Formula  Symmetry  Case  Functional  Average volume per atom [Å^3/atom]
Y2Ge3Si2  C2/m, no. 12  -  r2SCAN meta-GGA  20.2
BaSrZr2O6  Imm2  +1% uniaxial strain along [100]  PET-MAD-S 1.6 (machine-learned potential)  14.5